Crystal	Symmetry	Method	Electron band mass [m₀]
KAgSnCl$_{6}$	P312	DFT (LDA)	0.70